{"compound": "Ag4Ca2Sr3", "space_group": "C2/m, monoclinic", "method": "DFT (r2SCAN)", "plasma energy [eV]": 3.35, "RMS Fermi velocity [×10⁵ m/s]": 4.58, "electrical resistivity times electron MFP [×10⁻¹⁶ Ω m²]": 21.6, "minimum plasma energy ħω_p [eV]": 2.69, "highest plasma frequency ω_p in any direction [eV]": 3.86, "ρλ along the most favorable axis [×10⁻¹⁶ Ω m²]": 17.5}
{"compound": "La3ZnSn", "space_group": "C2/m", "method": "DFT (r2SCAN)", "ρ × λ (worst axis) [×10⁻¹⁶ Ω m²]": 42.6}
{"compound": "Rh4Mn3Ta", "space_group": "P4/mmm, tetragonal", "method": "DFT (r2SCAN)", "magnetic moment per atom [μB per atom]": 1.8}
{"compound": "Co3Fe13", "space_group": "P4/mmm, tetragonal", "method": "DFT (r2SCAN)", "d_NN(Fe–Co) [Å]": 2.45, "d_NN(Fe–Fe) [Å]": 2.46}